When N substituting for S in Zr2AgS4 (Fd-3m) (1 in 32) is calculated with PBEsol, the density of electronic states g(E) within roughly 0.4 eV on either side of the Fermi level is 0.360 states/eV per atom.